Simulation summary

Ba₃SrB₈S₁₆ (space group P222)
functional: DFT-r2SCAN
average volume per atom: 21.1 Å³/atom

tantalum dioxide (space group P2₁/c)
functional: DFT-r2SCAN
magnetic moment: 0.00 μB/atom

2H-tungsten disulphide
functional: r2SCAN+D4 with independent particles and r2SCAN+D4's gap
high-frequency dielectric constant ε∞ in the independent-particle approximation: 11.54
polarization anisotropy of the absorption onset: 0.82 eV
observed: WS2 (3R, R3m): electronic permittivity 6.8 (along c, from reflectance at 0.83 um, at liquid-nitrogen temperature)

alpha-SnO (space group P4/nmm)
functional: DFT-HSE06
calculated VBM–CBM gap: 0.61 eV
observed: band gap 0.7 eV (indirect, approximate)

SnWO4 (space group I41/a)
functional: DFT-r2SCAN
ρ_calc: 7.05 g/cc
energy above the convex hull of competing phases: 79 meV atom⁻¹
atomisation energy per atom: 5.71 eV per atom

Nb3Os (space group Fm-3m)
functional: DFT-r2SCAN
ρ(300 K): 7.2 micro-ohm cm

GaIBr₄Cl₄ (space group P1)
functional: rev-vdW-DF2
calculated VBM–CBM gap: 1.51 eV

hexagonal GeSb4Te7 (space group P-3m1)
functional: r2SCAN+D4
minimum splitting between the top two valence bands near the VBM: 0.17 eV
hole effective mass in the lightest direction: 0.10 mₑ
largest principal effective mass of holes: 0.72 mₑ
energy separation between the highest and second-highest valence bands at the VBM k-point: 0.38 eV
Nv*K* (electrons): 8.2
observed: hole mass 0.46 m_e (conductivity mass, strongly degenerate p-type)